First-principles data

Crystal  Space group  System  Functional  Remark  Result
CdSiN2  I-42d  -2.4% isotropic strain within the (001) plane  r2SCAN meta-GGA  -  mean atomic volume 12 A^3/atom
Ta5Nb4  I4/mmm  uniaxially strained by +1.5% along [001]  GGA-PBEsol  -  electronic DOS in a window of about ±0.2 eV centered on the Fermi energy 1.368 states/eV per atom; energy relative to the unstrained structure 1.817 meV atom⁻¹; axial stress under uniaxial loading (tensile positive) 2.356 GPa
ordered MnSn0.5Ge0.5  I4mm  +3% isotropic strain within the (001) plane  HSE06 hybrid DFT  -  mean atomic volume 15 A^3/atom
C4F6  R-3m  at 4.5 GPa  rVV10  doubtful  electron band mass 3.20 m₀
Ta3WS6  R3  -  GGA-PBEsol  -  formation enthalpy -0.9 eV atom⁻¹
SrRuTeO6  P312  -  N12  -  formation enthalpy -1.5 eV atom⁻¹
C9H5N  P-1  +3% biaxial strain in the (010) plane, other dimensions held  r2SCAN+rVV10  -  electron band mass 2.31 m₀
BaAuP  I-4m2  -  GGA-PBEsol  -  density ρ 8.164 g/cm³; avg. NN distance rNN 2.736 Å; a-axis lattice constant 4.452 Å; c-axis length 15.00 Å; average Ba-site bond length (12 nearest neighbors) 3.374 Å
NbIr3  P63/mmc  -  HSE06 hybrid DFT  -  calculated band gap Eg 0.0 eV
ordered Hf0.8Zr0.2S1.2Se0.8  P3m1  -  HLE16  -  electron band mass 0.77 m₀
Ti2PdRh5  I4/mmm  -  PET-OMAD-S (machine-learned potential)  -  mean atomic volume 14 A^3/atom
Pb3Sn2CdS6  C2/m  -  PET-OMAD-S (machine-learned potential)  -  lowest zone-center optical phonon frequency (negative if imaginary) 36.76 cm⁻¹